Calculated properties

| Formula | Space group | Case | Theory | Remark | Result |
|---|---|---|---|---|---|
| Ga migration along the Σ5 (210)[001] symmetric tilt grain boundary in fcc Rh | - | - | r²SCAN | this method missed its lab check | segregation energy relative to the most stable site in bulk Rh (negative = favourable) -0.46 eV |
| amorphous Al2O3 on amorphous In3GaZn2O8 | - | Ga atom (bonded to 3 O at 1.78 to 1.81 Å and 1 F at 1.90 Å; bonded to the added F; 0.9 Å into the amorphous In3GaZn2O8 from the interface) at an O vacancy with added F (charge +1; 1.2 Å into the amorphous In3GaZn2O8 from the interface) in a stack | HSE | one small model of the interface | ground-state intrinsic atomic orbital (IAO) charge on the gallium atom 1.19 e |
| 3C-SiC | F-43m | Ag on Si's site, 3C polytype, charge -1, spin 1, about C3v symmetry, nucleus: C with 4 Si at 1.87 to 1.89 Å, 2.91 Å from the atom with the most spin, mean of 3 alike | HSE | - | isotropic ¹³C hyperfine coupling constant 3.57 MHz; axial component b of the carbon-13 hyperfine tensor (A∥ = a + 2b) 1.23 MHz; local spin population from Voronoi analysis 0.020 electrons; s-orbital spin population in the atom's PAW sphere 0.001 electrons; p contribution to the site's PAW-sphere spin magnetisation 0.012 electrons |
| amorphous-phase In2O3 | - | O atom (bonded to 3 In; 3.06 Å from the defect) at an O vacancy holding one H (charge +1; as H on metal; the missing O was bonded to 4 In; nearest metals In at 2.3 Å, In at 2.4 Å, In at 2.5 Å, In at 2.6 Å and In at 3.5 Å) | HSE06 on r2SCAN geometries | such values missed their lab check; a learned potential made the glass | ¹⁷O C_Q 5.15 MHz |
| Ir(111)-(2×2) with 0.25 ML of O in fcc sites | - | Si atom (bonded to 3 H and Cl) of intact adsorbed SiH3Cl, at a coverage of 0.98/nm² | PBEsol ΔSCF on r2SCAN+rVV10 geometries | its lab check passed, but had no case like this; at best metastable, as a reacted form is lower | BE(Si 2p3/2) relative to the Fermi edge with single-line experimental calibration 101.03 eV |
| hydroxylated m-ZrO2(-111) with 4.5 bridging OH per nm² | - | reaction O-H* + AlEt3 → O-AlEt2* + C2H6 (first ligand exchange), cell area 1.33 nm² | RPBE//r2SCAN+rVV10 | not checked against measurements; includes a rearrangement of the surface | E_ads before reaction (negative = bound) -0.40 eV |
| reaction Ni(dmap)2* → Ni(CH3N(CH3)CH2C(CH3)O)(dmap)* + H* on Ni/Si-terminated NiSi(111) precovered with 2.6 Si per nm² | - | 1.54 nm² cell, dmap: 1-dimethylamino-2-propoxide | harmonic transition-state theory on rev-vdW-DF2 | this method missed its lab check on clean surfaces' barriers; the barrier may be too high, as the path starts above the reactants' lowest state; may be too fast, as any rise to the separated fragments isn't counted | log10 of the forward rate constant in s⁻¹ at 200 °C 3.4; log10 of the forward rate constant in s⁻¹ at 300 °C 5.1; log10 of the forward rate constant in s⁻¹ at 400 °C 6.3; base-10 logarithm of the reactive sticking coefficient at 300 °C 0.0 |
| monoclinic HfO2 | - | substitutional Y on the Hf site complexed with an O-site vacancy (YHf–VO), O site with 3 Hf ligands, mean bond length 2.08 Å, net spin moment 1 μB when the charge is 0 and 0 μB when it is -1 | r²SCAN | the host also self-traps holes; such barriers missed their lab check, and real ones can be far lower | height of the crossing point above the initial-state minimum in the configuration coordinate diagram, hole capture at q = -1 2.45 eV |
| SiH4 on Mo(110) with 6.2 preadsorbed I atoms per nm² | - | supercell area of 1.12 nm² | RPBE//rev-vdW-DF2 | the same calculation in rev-vdW-DF2 missed its lab check on clean surfaces; the layer rearranges into a higher form than its reference, and a lower one may exist; it may split as it lands | ΔE_ads (negative for stable adsorption) 0.50 eV |
| a-InGaZnO (In:Ga:Zn = 3:1:1) | - | In atom (bonded to 5 O; 3.23 Å from the defect) at an O vacancy (charge +2; the missing O was bonded to 2 In, 1 Ga and 1 Zn; nearest metals Zn at 2.3 Å, In at 2.5 Å, In at 2.7 Å, Ga at 2.9 Å and In at 3.1 Å) | r²SCAN | such values missed their lab check, which had only other elements; a learned potential made the glass | C_Q(¹¹⁵In) 143 MHz; quadrupolar asymmetry parameter ηQ 0.27 |
| elementary step H2* → 2H* on Ru(0001) in the presence of 5.9 CO* per nm² | - | supercell area of 1.02 nm² | optB88-vdW//rev-vdW-DF2 | the same calculation in rev-vdW-DF2 missed its lab check on clean surfaces' barriers | activation barrier relative to the adsorbed reactant 0.07 eV; reverse Ea relative to isolated adsorbed products 0.68 eV; energy of the activated complex relative to the reactant in the gas phase -0.31 eV; transition-state destabilisation relative to the clean surface, both energies referenced to the gas (positive = less stable) 0.08 eV |
| F_i near the SiO2/Si(001) interface in model 2 | - | 1.3 Å into Si, measured from interface 1, 2 Si bonds (q = +1), 1 Si bonds (q = -1) | HSE | one site in one model; the defect moves or rebonds away from this site; this method missed its lab check | Fermi-contact term A_iso for Si-29, atom of highest spin density, q = 0 -300.1 MHz |
| one O atom on free-standing graphene with a single C vacancy whose 3 rim atoms are replaced by N | - | atom at the site where it lands | RPBE-D3(0) on r2SCAN+rVV10 geometries | - | net spin magnetic moment μs 1 Bohr magnetons |
| a-InGaZnO (In:Ga:Zn = 5:1:6) | - | O atom (bonded to 1 In and 3 Zn; 2.92 Å from the defect) at an O vacancy with one H 2.6 Å away (charge -1; as H on metal; the missing O was bonded to 2 In and 2 Zn; the metals nearest to the vacant site are In at 1.6 Å, In at 1.9 Å, Zn at 2.6 Å, Zn at 2.7 Å and Zn at 2.9 Å) | r²SCAN | such values missed their lab check; a learned potential made the glass; it may ionize in a larger cell; metals trap two of the electrons, and in HSE06 such forms are almost never as stable as charge +1 | ¹⁷O C_Q -1.83 MHz; quadrupolar asymmetry parameter ηQ 0.86 |
| WCl5 adsorbed on bare rutile TiO2(110) | - | coverage 0.87 per nm², reacted: split into WCl3 (on O and Ti) and 2 × Cl (on Ti), 2 W-Cl bonds opened | RPBE-D3//r2SCAN+rVV10 | not checked against measurements; depends on the slab's thickness; other products may be lower | E_ads for reactive adsorption from the gas phase (negative if exothermic) -2.56 eV |
| In-Zn-O in the amorphous phase (In:Zn at. ratio 1:2) | - | In atom (bonded to 5 O; to 6 O without the defect; 3.68 Å from the defect) at interstitial H (charge -1; as H on metal; nearest metals Zn at 1.6 Å, Zn at 1.8 Å, Zn at 2.5 Å, In at 2.9 Å and Zn at 3.3 Å) | r²SCAN | not checked against measurements; a learned potential made the glass; usually not the lowest form at this charge; without the cell's charged background, about 0.2 eV higher per unit of positive charge; with the core hole its sign may differ | In 1s BE shift (initial state only) vs. mean In BE of the defect-free film 0.18 eV; initial-state indium 1s core-electron binding energy minus that of the same atom without the defect 0.12 eV |
| amorphous SiO2 (4.1 OH/nm²) | - | etch step (*O)3Si(OH) + HF(g) + HF(g) → (*O)2SiF(OH) + *OH + HF(g) (HF breaking the Si-O back bond, with a second HF as the proton's relay), initial first coordination shell of one Si: four O neighbors at 1.59, 1.61, 1.64, 1.65 Å, in-plane cell area 1.45 nm² | rev-vdW-DF2//r2SCAN+rVV10 | r2SCAN+rVV10 missed its lab check on barriers; a higher saddle may lie on the way; one patch of a glass that a learned potential made; one site of one small amorphous model; the saddle covers only part of the step; the surface is metastable, as it has a lower form | intrinsic barrier from the adsorbed state 1.28 eV |
| tetragonal P42/nmc ZrO2 with Y substituting 6.25% of the cation sites and H substituting 3.12% of the anion sites | - | zero stress, one Zr30Y2O62H2 special quasirandom structure (SQS) | r2SCAN+rVV10 | this method missed its lab check | energy above the polar orthorhombic phase (Pca2_1) 18.3 meV per formula unit |
| the aqueous cleavage of the Al-P bond of Al(OH)2(H2O)-PH2 (a cluster model of AlP) by OH⁻ | - | 3 further explicit waters, etchant at 1 mol/L, hydrolysis | r2SCAN-D4/SMD//B3LYP-D4 | this method missed its lab check; the metal has fewer neighbors than in many solids, so may react far more easily than its film; the metal may hold too few waters; ωB97M-V's barriers on metals are below measured ones | maximum Gibbs energy rise from the reactants or any minimum to a later transition state at 25 °C 31.1 kJ mol⁻¹; log₁₀(k_TST/s⁻¹) per bond (25 °C, [etchant] = 1 M) 7.3 |
| bare Ta(110) surface | - | C atom (bonded to 2 O and C, and to Ta of the surface) of intact adsorbed acetic acid, at a coverage of 0.81/nm² | r2SCAN+rVV10 | at best metastable, as a reacted form is lower | shortest C-O bond distance 1.43 angstrom; maximum C–O bond length 1.48 angstrom; bonded C–C distance 1.50 angstrom; adsorbate–substrate bond distance d(C–Ta) 2.24 angstrom; height h above the top non-H atom of the adsorbate-free slab 1.9 angstrom |
| 2-atom Zn cluster on a free-standing MoS2 monolayer with 1/16 of the top-layer S atoms removed | - | minimum-energy configuration found, non-reacted with the surface | HSE06+D3(BJ)//r2SCAN+rVV10 | the same calculation in r2SCAN+rVV10 missed its lab check; the flat form isn't level | cohesive energy per atom of the adsorbed cluster, including its bonding to the surface, vs. free atoms (positive = bound) 1.29 eV |
| the gas-phase ligand exchange Pt(CH3)2F4 + Al(CH3)3 → Pt(CH3)3F3 + Al(CH3)2F | - | - | PBE0-D3(BJ)//ωB97X-D3(BJ) | not checked against measurements | activation enthalpy ΔH‡ at 298 K for the singlet pathway from isolated reactants 31.8 kJ mol⁻¹ |
| Si vacancy (V_Si) near the SiO2/4H-SiC(1-100) interface | - | 1.0 Å deep in the 4H-SiC at interface 1, bonded to 3 C atoms and 1 O atoms | HISS | one site in one model; the defect moves or rebonds away from this site; includes a wider rearrangement of the stack; the same calculation in HSE06 missed its lab check | Et − Ev (+2/+1), 4H-SiC 1.06 eV; Et − Ev (+1/0), 4H-SiC 2.03 eV; Et − Ev (0/-1), 4H-SiC 2.53 eV |
| Pt(111)/wz-Al0.67Sc0.33N(0001)/Pt(111) heterostructure under short-circuit conditions | - | 8 cation planes thick, ordered alloy with zigzag chains of the rarer cation, fcc Pt strained to fit the film, single domain, with 1/3 F added for each outermost cation at its top interface, polarized away from the top interface | PBEsol with a finer k-mesh on r2SCAN+rVV10 geometries | the same calculation in HSE06 missed its lab check; an interface reacted | electron Schottky barrier height with polarization pointing away from the interface 1.74 eV; φBn at the interface where P points from the film into the electrode 1.85 eV; Φp (P pointing away from the interface) 1.12 eV; hole SBH at the interface on the head side of the polarization vector 1.01 eV |
| zinc blende GaP | - | Ga-site vacancy complexed with a H interstitial defect (V_{Ga}–H_{i}), charge 0, spin 1, about C3v symmetry, nucleus: P with 1 H at 1.41 Å and 3 Ga at 2.36 Å, 3.94 Å from the atom with the most spin | r2SCAN on HSE06 geometries | - | local spin population from Voronoi analysis 0.008 electrons |
| (0001)-oriented beta-Si3N4 with surface concentrations of 6.0 NH2/nm2 and 6.0 NH/nm2 | - | reaction N-SiF3* + NH3 → N-SiF2(NH2)* + HF (co-reactant's ligand exchange; following N-H* + SiF4 → N-SiF3* + HF; the grafted Si is bonded to one NH of the surface), cell area 1.50 nm² | r2SCAN+rVV10 | this method missed its lab check on barriers | barrier height ΔE‡ referenced to the adsorbed reactant state 0.85 eV; E(TS) − E(separated reactants) 0.30 eV; reverse activation barrier Ea,r with respect to the adsorbed products 0.25 eV; overall barrier height including desorption, max(Ej − Ei) over all states i and later states j 1.46 eV |
| a-InGaZnO (In:Ga:Zn = 2:1:3) | - | O atom (of a hydroxyl; neighbours In at 2.15 Å (which has 6 O), In at 2.17 Å (5 O), In at 2.40 Å (6 O); H at 0.994 Å; 0.99 Å from the defect) at interstitial H (charge +1; as a hydroxyl; nearest metals In at 2.6 Å, Ga at 2.6 Å, In at 2.7 Å, In at 3.1 Å and In at 3.2 Å) | LAK with a full core hole on r2SCAN geometries | such values missed their lab check; a learned potential made the glass; includes a lasting rearrangement of the glass | O K-edge XANES onset shift (same atom, with defect minus without) 2.09 eV; shift of the intensity-weighted mean energy of the O K-edge absorption vs. the same atom with the defect absent 1.20 eV |
| the gas-phase ligand exchange RhF6 + SiCl4 → RhClF5 + SiCl3F | - | - | PBE0-D3(BJ)//ωB97X-D3(BJ) | not checked against measurements | transition-state enthalpy at 298 K relative to the separated reactants, quartet path, step 1 of 2 -21.6 kJ mol⁻¹ |
| polar-oriented GaN with SiO2 overlayers | - | O atom (bonded to 4 Ga at 1.91 to 2.08 Å; 0.2 Å from the defect's centre; 1.4 Å into the GaN from the interface at the Ga face (0001) of GaN) at an N vacancy (charge +3; 1.3 Å into the GaN from the interface at the Ga face (0001) of GaN) in a stack | PBEsol ΔSCF on HSE06 geometries | atoms' shifts narrowly missed their lab check; one small model of the interface; includes a wider rearrangement of the stack; atoms move off their sites; includes this model's interface dipole | final-state shift ΔEFS(O 1s) vs. the mean line inside a-SiO2 without the defect -2.05 eV |
| W | Im-3m | solute element Al at the (110)-oriented free surface, Al adsorbed on the terrace of unreconstructed stepped (5 4 -1), with 11.6 Å terraces and step edges parallel to [1-11], one adatom every 8.2 Å along the step direction | GGA-PBEsol | converged only to about 0.04 eV | work function change relative to the clean surface -0.21 eV |
| NiCl2 on NiSi2(111) with Si termination and an Cl precoverage of 8.7 per nm² | - | supercell area of 1.15 nm² | rev-vdW-DF2 | the surface itself rearranges | shortest adsorbate-to-substrate Ni–Si bond distance 2.17 angstrom; minimum Ni(ads)-Ni(surf) bond distance 2.48 angstrom; shortest adsorbate-to-substrate Cl–Si bond distance 2.19 angstrom; shortest adsorbate-to-substrate Cl–Ni bond distance 2.40 angstrom; largest Ni-Cl bond length inside the adsorbate 2.42 angstrom |
| the gas-phase dissociative electron attachment e⁻ + Ti(OMe)3(OSiMe3) → Ti(OMe)3 + OSiMe3⁻ | - | - | PBE0-D3(BJ)//ωB97X-D3(BJ) | not checked against measurements | thermochemical threshold at 0 K 1.93 eV |